First-principles data

Crystal & Case & Functional & Remark & FS energy referenced to the separated reactants, neutral dangling bond and gas-phase H₂ [eV] \\
\hline
dangling bond on Si bonded to two C and one O, near the interface between SiO₂ and the underlying 3C-SiC(001) & 0.8 Å into the 3C-SiC from interface 1, total charge 0, reaction: Si• + H2 → Si-H + H & LC-ωPBE & one path at one site in one model; may include a change elsewhere in the stack; the products have a lower arrangement; the same calculation in HSE06 missed its lab check & 1.46 \\